DFT results

1. ScZr3N (space group Pm-3m), neutral Zr vacancy, 35-atom cell, from the pure elements: DFT-r2SCAN formation energy 3.20 eV
2. tetragonal La2Ir4AlSn3 (space group #115), neutral Sn-site vacancy (V_{Sn}) (5-fold site), relative to the pure elements, supercell of 30 atoms: PET-MAD-S 1.6 (machine-learned potential) formation energy 2.46 eV
3. monoclinic Ge6Si5C (space group #6), neutral Si-site vacancy (V_{Si}) (site 1 of 5), relative to the pure elements, supercell of 72 atoms: DFT-r2SCAN (remark: doubtful: a label or description may not fit the structure that was computed) formation energy 2.26 eV
4. orthorhombic Ga2MnWO8 (space group #65), neutral O-site vacancy (V_{O}) (next to 2 Ga and 1 W), relative to the pure elements, supercell of 24 atoms: r2SCAN+rVV10 (remark: doubtful: it includes the strain energy of another functional's geometry) formation energy 4.21 eV
5. tetragonal TiCo2Ni (space group #123), neutral Ni-site vacancy (V_{Ni}), relative to the pure elements, supercell of 32 atoms: BEEF-vdW (remark: doubtful: it includes the strain energy of another functional's geometry) formation energy 2.03 eV
6. Ru3PtPd2Si3 (space group Pm), neutral Pt vacancy, 36-atom cell, from the pure elements: rev-vdW-DF2 (remark: doubtful: it includes the strain energy of another functional's geometry) formation energy 1.22 eV
7. AuAg12Sn3 (space group Amm2), neutral Ag vacancy (site 4 of 7), 32-atom cell, from the pure elements: AM05 (remark: doubtful: it includes the strain energy of another functional's geometry) formation energy 0.72 eV
8. tetragonal CaMg2Au2 (space group #123), neutral Mg-site vacancy (V_{Mg}), relative to the pure elements, supercell of 30 atoms: DFT-r2SCAN formation energy 0.76 eV